amorphous InGaZnO4 (cooled at 270 K/ps), O atom (bonded to 2 Ga and 1 Zn; 3.73 Å from the defect) at interstitial H (charge -1; as H on metal; nearest metals Ga at 1.8 Å, Zn at 1.8 Å, Zn at 2.0 Å, Ga at 2.7 Å and In at 3.5 Å); HSE06 on r²SCAN geometries (remark: such values missed their lab check; a learned potential made the glass; usually not the lowest form at this charge); C_Q (e²qQ/h) of ¹⁷O: 5.42 MHz